Simulation summary

- GeMoSi (Cmmm, No. 65), (100) surface plane, film thickness 9.3 Å: RPBE near-Fermi-level density of states (DOS, window half-width ≈ 0.2 eV) 0.561 states/eV per atom
- delafossite CoO2Pt, (11-20) surface plane, film thickness 7.1 Å: rev-vdW-DF2 (remark: doubtful: it includes the strain energy of another functional's geometry) E_surf 2.0 J m⁻²
- Ga3InSSe3 (P3m1, No. 156), substitutional Sb on the Se site (site 3 of 3), substitution level 1/12: PBE+D3(BJ) (remark: doubtful: the moment doesn't fit the electron count, so bands are partly filled on this k-mesh) theoretical largest energy gap near the Fermi level 0.201 eV, theoretical HOMO-LUMO gap 0.000 eV
- CrB-type BNb (Cmcm, No. 63), (001) surface plane, film thickness 4.8 Å: PBE E_vac − EF 3.7 eV [experimental value: BNb (Cmcm): work function = 3.58 eV (extrapolated to 0 K from linear high-temperature dependence)]
- As2Ga4NSb (Pmm2, No. 25), substitutional Cd on the Ga site (next to 2 N), substitution level 1/16: r2SCAN cell length a 3.842 Å, unit-cell parameter b 7.900 Å, cell length c 5.496 Å, average distance from the dopant site to its 2 nearest neighbors 2.435 Å, change in average atomic volume 0.921 %
- zinc-blende TiC (F-43m): PBE0 theoretical VBM–CBM gap 1.8 eV
- marcasite-type RuAs2 (Pnnm): r2SCAN theoretical largest energy gap near the Fermi level 0.680 eV, theoretical HOMO-LUMO gap 0.680 eV [experimental value: band gap = 0.8 eV]
- ordered WGe0.5Si0.5 (P-6m2, No. 187), (11-20) surface plane, film thickness 7.8 Å: r2SCAN near-Fermi-level density of states (DOS, window half-width ≈ 0.2 eV) 0.639 states/eV per atom
- In2S2Se (C2, No. 5): SCAN cell volume per atom 23 Å^3/atom
- Ag3IBr2 (P-3m1), neutral Ag interstitial, 24-atom cell, from the pure elements: MACE-MPA-0 (machine-learned potential) formation energy 0.9 eV
- NbW4 (I4/mmm, No. 139), (110) surface plane, film thickness 4.5 Å: PET-OMAD-S (machine-learned potential) E_surf 3.1 J m⁻²
- delta-Al3Pd2 (P-3m1, No. 164), (0001) surface plane, film thickness 20.9 Å: PBEsol near-Fermi-level density of states (DOS, window half-width ≈ 0.2 eV) 0.237 states/eV per atom
- CsK3P2O6F2 (Pmn21): r2SCAN heat of formation -2.6 eV atom⁻¹
- MgO6Sn2Zn (R3, No. 146), substitutional Cu on the Zn site, substitution level 1/4: r2SCAN theoretical largest energy gap near the Fermi level 1.111 eV, theoretical HOMO-LUMO gap 0.000 eV
- GaAlAs2 (P2/m): r2SCAN cell length a 6.959 Å, unit-cell parameter b 4.020 Å, cell length c 7.097 Å
- CoFe5Ni4 (P2/m, No. 10), (110) surface plane, film thickness 8.5 Å: PBEsol average nearest-neighbor distance 2.408 Å, vertical distance between the film's topmost and bottommost nuclei 7.862 Å, minimum nearest-neighbour distance 2.382 Å